Q: What does transition-state theory on ωB97M-V//r2SCAN+rVV10 give for the reaction O-AlMe(OiPr)* + OH → O-Al(OH)(OiPr)* + Me (ligand's substitution by a radical; following O-H* + AlMe2(OiPr) → O-AlMe(OiPr)* + CH4; the grafted Al is bonded to one O and one OH of the surface) on hydroxylated (101) surface of α-cristobalite SiO2, 4.9 OH nm⁻², all single silanols (surface cell area 1.63 nm²) (remark: not checked against measurements; a barrierless path may exist; an electron probably moves on adsorption; the saddle may be that of another motion; the surface has already gained unpaired spins)?
A: The log10 of the surface reaction rate constant in s⁻¹, starting from the adsorbed state, at 100 °C is 8.4, the log10 of the surface reaction rate constant in s⁻¹, starting from the adsorbed state, at 200 °C is 9.3, the log10 of the surface reaction rate constant in s⁻¹, starting from the adsorbed state, at 300 °C is 9.9 and the log10 of the surface reaction rate constant in s⁻¹, starting from the adsorbed state, at 400 °C is 10.3.